{"compound": "hydroxylated wurtzite ZnO(0001) surface with 5.6 OH per nm² in bridge sites", "system": "surface Zn atom (bonded to 3 O, and to F of the adsorbate; 1.5 Å below the adsorbate-free surface's top heavy atom) beside intact adsorbed BF3, coverage 0.92 per nm²", "method": "r2SCAN+rVV10", "remark": "the slab has an unscreened polarization field; a bond of the surface opens", "shortest Zn–O bond [Å]": 1.92, "maximum bond distance r_max(Zn–O) [Å]": 1.93, "Zn–F bond length to the adsorbate [Å]": 2.09}